First-principles data

At the r2SCAN+U+rVV10 level, Cs2CrSnCl6 (I4/mmm) shows a magnetic moment of 0.00 Bohr magnetons per atom. According to r2SCAN+rVV10, Ba2N (C2/m) has a magnetic moment of 0.00 Bohr magnetons per atom.